First-principles data

rev-vdW-DF2//r2SCAN+rVV10 run on non-crystalline HfO2 with 6.7 surface OH groups per square nanometer, reaction Hf(NMe2)4 → HfC8H24N4(H)* (in which the surface's O-H bond parts, with what it took from the surface in brackets; Hf(NMe2)4 = tetrakis(dimethylamido)hafnium) at a full inhibitor layer of 1,3-dimethylimidazol-2-ylidene (bound by IMe + H* → C5H9N2*; 0.8 per nm²), slab cell with a surface area of 1.19 nm² (remark: not checked against measurements; one patch of a glass that a learned potential made; other bonds change too) finished: reaction energy (from the separated reactants to the adsorbed products) = -2.17 eV
optB88-vdW//rev-vdW-DF2 run on RuCl2(CO)3 adsorbed on H-precovered Ru(0001) with 9.8 H atoms per nm², lateral cell area: 1.02 nm² (remark: the same calculation in rev-vdW-DF2 missed its lab check on clean surfaces) finished: adsorption energy (negative if bound) = -3.57 eV
DFT-LDA run on anatase TiO2 with 2 Dy for Ti and 1 O vacancy in 16 formula units, lowest arrangement found, stress-free, space group Pm, the ideal anatase cell's axes a ≤ b (remark: not checked against measurements; the anatase cell is probably only metastable; functionals disagree on whether it's polar; includes local shifts around the defects) finished: mean polar displacement of Ti along a = 0.000 Å, mean polar displacement of Ti along b = 0.005 Å, mean polar displacement of Ti along c = 0.006 Å
rev-vdW-DF2//r2SCAN+rVV10 run on α-cristobalite SiO2(101) with 4.9 single silanols per nm², reaction O-AlMe2* + H2O + H2O → O-AlMe(OH)* + CH4 + H2O (co-reactant's ligand exchange; following O-H* + AlMe3 → O-AlMe2* + CH4; the grafted Al is bonded to one O and one OH of the surface), 1.63 nm² cell (remark: r2SCAN+rVV10 missed its lab check on barriers; other bonds change too) finished: activation barrier (from the adsorbed state) = 0.56 eV
r2SCAN-D4//ωB97X-D3(BJ) run on gaseous CF3COMe, name: 1,1,1-trifluoroacetone (remark: this method's mean absolute error is over its lab check's limit) finished: vertical ionization energy = 10.48 eV, adiabatic electron affinity = 0.36 eV
PBE0-D3(BJ) run on gas-phase reaction Al(N(CH3)2)2(dmap) → Al(CH3NCH2CH(CH3)O)(N(CH3)2)2 + CH3, dmap: 1-dimethylamino-2-propoxide (remark: not checked against measurements) finished: reaction enthalpy at 298 K = 294.0 kJ/mol, reaction entropy at 298 K and 1 bar = 184 J/(mol K)
DFT (PBEsol) run on aluminum-doped wurtzite Ga0.75Sc0.25N (50% of cation sites), unstressed, disorder represented by a single Al24Sc12Ga12N48 quasirandom cell (remark: not checked against measurements) finished: static permittivity perpendicular to c (at fixed strain) = 10.06, static permittivity along c (at fixed strain) = 12.99
r2SCAN+rVV10 run on substrate-free TiO2 film (tetragonal rutile, P42/mnm) with (100) orientation and 6 layers of cations, 2×2 supercell, 5 H2O adsorbed on each surface per 54 Å² cell (remark: not checked against measurements) finished: mean cation Bader charge in cation layer 1 (counted from the surface, mean of both faces) = 2.32 e, mean cation Bader charge in cation layer 2 (counted from the surface, mean of both faces) = 2.36 e, mean cation Bader charge in cation layer 3 (counted from the surface, mean of both faces) = 2.36 e
PBE0-D3(BJ) run on gas-phase reaction Sc(SMe)3 → Sc(SMe)2 + SMe (remark: not checked against measurements) finished: bond dissociation enthalpy at 298 K = 361.7 kJ/mol, reaction entropy at 298 K and 1 bar = 159 J/(mol K)
r2SCAN-D4//ωB97X-D3(BJ) run on the gas-phase dissociative electron attachment e⁻ + CrI → Cr⁻ + I (remark: not checked against measurements; includes a large, rough spin-orbit shift) finished: thermochemical threshold energy at 0 K = 2.27 eV
ωB97M-V/SMD//B3LYP-D4 run on reaction of H2SO4 with SiF3–OSi(OH)3 (model compound for SiO2) that cleaves the Si–O linkage in aqueous solution, associative reaction path, 1 M etchant as a preformed complex, 3 added explicit waters (remark: this method missed its lab check) finished: Gibbs energy of the reactant complex relative to the separated reactants (25 °C) = 10.9 kJ/mol, Gibbs energy of the first intermediate relative to the separated reactants (adduct, 25 °C) = 22.7 kJ/mol, Gibbs energy of the second transition state relative to the separated reactants (Si-O forms, 25 °C) = 53.2 kJ/mol, Gibbs energy of the second intermediate relative to the separated reactants (adduct, 25 °C) = 38.9 kJ/mol, Gibbs energy of the third intermediate relative to the separated reactants (adduct, 25 °C) = 47.6 kJ/mol, Gibbs energy of the fourth transition state relative to the separated reactants (Si-O breaks, 25 °C) = 58.3 kJ/mol
RPBE ΔSCF on r2SCAN+rVV10 geometries run on Mo(110) with half a monolayer of O adsorbed at three-fold hollows in a (2×1) pattern, C atom (in C8H8O2Ru; bonded to H, 2 C and Ru; one of 2 alike) of reacted tricarbonyl(1,3-cyclohexadiene)ruthenium (split into C8H8O2Ru (on Mo and O) and CO (on Mo)), 0.89 nm⁻² coverage (remark: not checked against measurements; other products may be lower) finished: core-level C 1s binding-energy shift (relative to C bonded to H, 2 C and Ru in gaseous Ru(chd)(CO)3, 1.41, 1.43 and 2.19 Å from its heavy neighbours, after adding the adsorbate-free surface's work function) = -2.16 eV
r2SCAN with HSE06 band edges run on bixbyite In2O3 (Ia-3), Rh on In's site, on the 8a site with 6 O neighbours at a mean 2.18 Å (remark: such peaks were too low in GaN) finished: emission peak if radiative (hole capture at charge 0) = 1.15 eV
RPBE run on single Rh adatom on Rh(111) with a 3:1 Rh:Al mixed surface layer (remark: the same calculation in r2SCAN+rVV10 missed its lab check on metal adatoms; the added element's arrangement is assumed) finished: adsorption energy from the free atom (negative if bound) = -3.958 eV
DFT (PBEsol) run on gadolinium-doped wurtzite AlN (16.7% of cation sites), -3% biaxially strained (0001) film, disorder represented by a single Al40Gd8N48 SQS, concerted polarization flip through the flat-layered hexagonal structure finished: spontaneous polarization (half the charge switched along c) = 135.9 μC/cm²
ωB97X-D3(BJ) run on product complex of the gas-phase ligand exchange Cu(iPr-amd) + Zn(C2H5)2 → Cu(C2H5) + Zn(iPr-amd)(C2H5), singlet; iPr-amd: N,N'-diisopropylacetamidinate finished: entropy at 298 K and 1 bar relative to the separated reactants = -213.9 J/(mol K), Cu-Zn distance (additional bond between the two reactants) = 2.38 Å, Cu-Zn Mayer bond order (additional bond between the two reactants) = 0.26, total Hirshfeld charge on the first reactant's atoms = 0.11 e